Computed values

Formula, Space group, Case, Theory, Remark, Result, observed
TiTaO4, Pmn21, +2% biaxial strain in the (100) plane, DFT-PBE, -, mean atomic volume 12 Å3/atom, -
orthorhombic Co5Fe3, Pmm2, +1.5% uniaxial strain along [001], DFT-PBE, -, maximum first-shell bond length around iron 2.485 Å; average strain perpendicular to the loading direction -0.378 %, -
tetragonal Cd2K5As3, I4/mmm, -, MS2, doubtful: it includes the strain energy of another functional's geometry, formation enthalpy -0.2 eV atom⁻¹, -
fcc nickel, -, -, DFT (r2SCAN), -, net magnetization 0.7 μB per atom, saturation moment per atom 0.6 μB (bulk value)
monoclinic Sn2NiPdAg4, Pm, -, TPSS, doubtful: it includes the strain energy of another functional's geometry, formation enthalpy -0.1 eV atom⁻¹, -
hcp iridium, -, +1.5% biaxial strain in the (11-20) plane, GFN1-xTB (tight binding), -, strain energy 8.356 meV per atom; avg. in-plane stress (+ = tension) 5.296 GPa, -
orthorhombic TiVGe2Si2, F222, -, DFT-PBEsol, -, electronic density of states near the Fermi level (within about 0.2 eV) 0.352 states/eV per atom, -
tetragonal Al2CuNi, P4/mmm, -, DFT-PBEsol, -, electronic density of states near the Fermi level (within about 0.2 eV) 0.223 states/eV per atom; ⟨vF⟩ 9.846 10⁵ m/s; VRH shear modulus G 67.84 GPa; aggregate Young's modulus Y (VRH) 177.5 GPa; C11 280.9 GPa; C12 46.17 GPa, -